Computed values

r²SCAN predicts that FePdSi in P4/nmm, tetragonal has a Fe 3d projected DOS at the Fermi level (states/eV per Fe atom) of 0.44, a Pd 4d projected DOS at the Fermi level (states/eV per Pd atom) of 0.087 and a Si 3p projected DOS at the Fermi level (states/eV per Si atom) of 0.11.
r²SCAN predicts that Sr2Pt4GaSb3 in P-4m2 has a Sr 4d projected DOS at the Fermi level (states/eV per Sr atom) of 0.46, a Pt 5d projected DOS at the Fermi level (states/eV per Pt atom) of 0.36, a Ga 4s projected DOS at the Fermi level (states/eV per Ga atom) of 0.083, a Ga 4p projected DOS at the Fermi level (states/eV per Ga atom) of 0.51, a Sb 5s projected DOS at the Fermi level (states/eV per Sb atom) of 0.053 and a Sb 5p projected DOS at the Fermi level (states/eV per Sb atom) of 0.46.
r²SCAN predicts that TmRuB2 in Pnma, orthorhombic has a Tm 5d projected DOS at the Fermi level (states/eV per Tm atom) of 0.39, a Ru 4d projected DOS at the Fermi level (states/eV per Ru atom) of 1.22 and a B 2p projected DOS at the Fermi level (states/eV per B atom) of 0.30.
r²SCAN gives Mg2Pt6B in P4/mmm, tetragonal a Pt 5d projected DOS at the Fermi level (states/eV per Pt atom) of 0.54 and a B 2p projected DOS at the Fermi level (states/eV per B atom) of 0.12.